Calculated properties

r2SCAN for the defects, against the other code's G0W0 band edges gives Na8Bi7SbO24 (R3, rhombohedral) a p-type pinning level above the G0W0 valence band edge of 2.45 eV and an n-type pinning energy below the G0W0 conduction band minimum of -1.25 eV.